Simulation summary

Sr2AuSn intermetallic (Amm2) was studied in rev-vdW-DF2 (remark: doubtful: it relaxed to a cell whose proportions differ from the given one's by over 8%), where its computed energy band gap equals 0.0 eV. the calcium nickel chloride CaNiCl4 (I4/mcm) was studied in DFT-PBEsol (remark: doubtful: two programs disagree under PBEsol), where its computed energy band gap equals 0.1 eV. GaHg2CuSe3S (Cc) was studied in MS0, where its computed energy band gap equals 0.0 eV. Within WC, PbSnCdSe3 (I4mm) is found to have a computed energy band gap of 0.0 eV.